{"formula": "single-layer NbOCl2 with the NbOI2-type structure", "case": "biaxial strain ε = +2%, relaxation started from a polar configuration", "xc": "LDA", "remark": "not checked against measurements", "2D stress along the metal-oxygen chain axis (positive if tensile) [N/m]": 2.38, "2D stress along the halogen-bridged axis (positive if tensile) [N/m]": 1.44}
{"formula": "single-layer NbOBr2 with the NbOI2-type structure", "case": "at -2% strain along the halogen-bridged axis with the other axis held, relaxed from a polar start", "xc": "PBEsol", "remark": "not checked against measurements", "2D stress along the metal-oxygen chain axis (positive if tensile) [N/m]": -0.08, "2D stress along the halogen-bridged axis (positive if tensile) [N/m]": -1.38}